Crystal & Theory & Remark & Result \\
\hline
Fm-3m lead selenide (100)/I4/mcm strontium disulfide (001) interface & r2SCAN+rVV10 & - & work of interfacial separation 0.375 J m-2; shortest distance across the interface 3.17 angstrom; interface dipole barrier 0.129 eV \\
β-(AlxGa1−x)2O3 (x = 0.375)/β-(AlxGa1−x)2O3 (x = 0.75) heterojunction on β-Al1.5Ga0.5O3(−201) & a dielectric-dependent hybrid+SOC & this method failed a lab check: barrier for holes & valence band offset ΔE_v (positive if lower in β-Al1.5Ga0.5O3) 0.248 eV \\